Simulation summary

With sX-LDA, we obtain for the (100) RaCd2P2 surface (space group No. 139) (d_slab = 8.5 Å) an ionization energy of 3.87 eV.

With DFT-LDA, we obtain for the (11-20) CdZn2Se3 surface (space group No. 156) (d_slab = 4.1 Å) (remark: doubtful: it includes the strain energy of another functional's geometry) a surface formation energy of 0.38 J/m².

Calculations on MnRhCoSi (space group No. 216) with r2SCAN meta-GGA yield a computed band gap of 0.00 eV.

Calculations on Cu2Pd4AuSn (space group No. 38) with BLYP yield a density of states within about 0.4 eV of the Fermi energy of 0.348 states/eV per atom.

Calculations on a vanadium-on-Mn substitution in LaMnSiN (space group No. 129) (substitution level 1/8) with r2SCAN meta-GGA (remark: doubtful) yield a ΔE_sub of -0.28 eV.

With r2SCAN+D3(BJ), we obtain for GaAlSe3 (space group No. 12) a formation energy per atom of -0.74 eV per atom.

Calculations on Cu substituting for Cr in Fr2CrSe2 (space group Ibam) (1 in 6) with DFT (PBEsol) yield a ΔE_sub of -0.64 eV.

Calculations on a neutral Zr vacancy defect (14-fold site) in Zr5Al2Sb (space group No. 69) (simulation box of 32 atoms) with DFT (PBEsol) yield a density of states within about 0.4 eV of the Fermi energy of 1.021 states/eV per atom.

Calculations on a slab model of the (110) surface of WIr (thickness ≈ 8 Å, indexed as {100} in the underlying cubic cell) with HSE12 yield a workfunction of 4.93 eV.

Calculations on perovskite KFeF3 with r2SCAN meta-GGA yield a unit-cell parameter a of 4.090 Å. When it is measured, a = 4.122 Å (cubic perovskite).

With r2SCAN meta-GGA, we obtain for a Ta-on-Zr substitution in CaZrMn4Si4 (space group No. 123) (substitution level 1/4) a ΔE_sub of 1.75 eV.

With r2SCAN meta-GGA, we obtain for the (11-20) BaZn2Al surface (space group No. 166) (d_slab = 6.6 Å) a surface formation energy of 0.67 J/m².